First-principles data

α-quartz SiO2 (P3221), Sn on Si's site next to a vacancy of O, net spin 0 μB at charge 0 and 1 μB at charge -1 / DD-r2SCAN (remark: from an extrapolated curve; such barriers missed their lab check, and real ones can be far lower) / classical activation energy for electron capture at charge 0, from the CC diagram: 0.02 eV
cleavage of the Si–H bond in the silicon cluster model SiH(SiH3)2–H by H3PO4 in aqueous solution, 3 additional explicit water molecules, 1 M etchant, direct pathway without adduct formation / PBE0-D3(BJ)/SMD//B3LYP-D4 (remark: this method missed its lab check) / Gibbs free energy of activation ΔG‡ at 25 °C for the greatest climb from the reactants or any previously reached minimum: 103.8 kJ mol⁻¹ / per-bond log10 TST rate (rate in s⁻¹) for 1 M etchant at T = 25 °C: -5.4
amorphous TiO2 film surface with an areal OH density of 4.1/nm², reaction O-H* + MoO2Cl2 → O-MoO2Cl* + HCl at a full inhibitor layer of 3-hexyne (bound by hexyne + H* → C6H11*; 2.7 per nm²), less one molecule per cell,, 1.46 nm² of surface per supercell / optB88-vdW//r2SCAN+rVV10 (remark: not checked against measurements; one patch of a glass that a learned potential made) / final-state energy with products adsorbed, relative to reactants at infinite separation: -0.95 eV
Al2O3 on As-terminated In0.5Ga0.5As(001), O atom (bonded to 3 Al at 1.79 to 1.85 Å; 4.1 Å into the amorphous Al2O3 from the interface) in a stack / HSE06 ΔSCF (remark: atoms' shifts narrowly missed their lab check; one small model of the interface; the alloy is an ordered stand-in) / core-level shift (CLS) of O 1s from its mean binding energy at interior sites of the amorphous Al2O3: 0.21 eV
TiN(111)/o-Hf0.5Zr0.5O2/TiN(111) capacitor with 5.6 excess O atoms/nm², O atom (bonded to 3 Ti at 2.17 to 2.27 Å and 2 Zr at 2.18 to 2.43 Å; 3.3 Å from the defect's centre; 1.4 Å outside the electrode's outer plane that the polarization points away from) at Cl on O's site (1.6 Å into the orthorhombic Hf0.5Zr0.5O2 from the electrode's outer plane that the polarization points away from) in a stack / PBEsol ΔSCF on r2SCAN geometries (remark: atoms' shifts narrowly missed their lab check; one small model of the interface; the oxide has a head-to-head domain wall; the oxide's binding energies are probably too high) / O 1s BE (vs. E_F, calibrated to one measured line): 531.65 eV
reaction Mo(acac)3* + O* → Mo(acac)2* + CH3C(O)2CHC(CH3)O* on Mo(110), acac: acetylacetonate / harmonic transition-state theory on rev-vdW-DF2 (remark: this method missed its lab check on barriers; a much lower path may exist; only an estimate, as no saddle converged) / 200 °C forward rate constant per site at unit coverages, log10(k/s⁻¹): -8.2 / 300 °C forward rate constant per site at unit coverages, log10(k/s⁻¹): -4.4 / 400 °C forward rate constant per site at unit coverages, log10(k/s⁻¹): -1.7 / log10 of the site-normalized backward rate constant in s⁻¹ at unit coverages, 300 °C: -2.1
reaction of SiCl(CH3)3 with HI to form SiI(CH3)3 and HCl in the gas phase / transition-state theory with Eckart tunneling on PBE0-D3(BJ)//ωB97X-D3(BJ) (remark: the same calculation in ωB97M-V missed its lab check on rates) / log10 of the bimolecular rate constant in cm³/(molecule·s) at 100 °C (high-pressure limit): -32.7 / log10 of the bimolecular rate constant in cm³/(molecule·s) at 200 °C (high-pressure limit): -28.5 / log10 of the bimolecular rate constant in cm³/(molecule·s) at 300 °C (high-pressure limit): -25.8 / log10 of the bimolecular rate constant in cm³/(molecule·s) at 400 °C (high-pressure limit): -23.8
single gas-phase pair of neutral Sr and Ba atoms, most stable electronic state found, E = 0 for the dissociated atoms / scalar-relativistic ωB97M-V (remark: not checked against measurements) / interaction energy at a separation of 0.8 Å: 625.8 eV / interaction energy at a separation of 0.9 Å: 406.6 eV / interaction energy at a separation of 1 Å: 276.4 eV / interaction energy at a separation of 1.1 Å: 192.7 eV / interaction energy at a separation of 1.2 Å: 136.0 eV / interaction energy at a separation of 1.3 Å: 97.27 eV
AsH3 adsorbed on an isolated graphene sheet, molecular adsorption, coverage 0.77 nm⁻² / rev-vdW-DF2//r2SCAN+rVV10 (remark: not checked against measurements) / adsorbate binding energy E_b (more negative = stronger binding): -0.20 eV
gaseous LiF, name: lithium fluoride / binary-encounter-Bethe (BEB) theory on Hartree-Fock orbitals with an ωB97M-V threshold (remark: not checked against measurements) / total ionisation cross section σ_ion for 12 eV electrons: 0.0466 Å² / total ionisation cross section σ_ion for 15 eV electrons: 0.422 Å² / total ionisation cross section σ_ion for 20 eV electrons: 1.07 Å² / total ionisation cross section σ_ion for 30 eV electrons: 1.91 Å² / total ionisation cross section σ_ion for 50 eV electrons: 2.66 Å² / total ionisation cross section σ_ion for 70 eV electrons: 2.92 Å²
single gas-phase pair of neutral S and K atoms, spin-polarized (unrestricted), lowest state found / scalar-relativistic r2SCAN / expectation value of S² at a separation of 1 Å: 0.75 / expectation value of S² at a separation of 1.1 Å: 0.75 / expectation value of S² at a separation of 1.2 Å: 0.75 / expectation value of S² at a separation of 1.3 Å: 0.75 / expectation value of S² at a separation of 1.4 Å: 0.75 / expectation value of S² at a separation of 1.5 Å: 0.75
gas-phase dissociation PbMe4 → PbMe3 + CH3 / PBE0-D3(BJ)//ωB97X-D3(BJ) (remark: not checked against measurements) / 0 K bond dissociation energy: 2.37 eV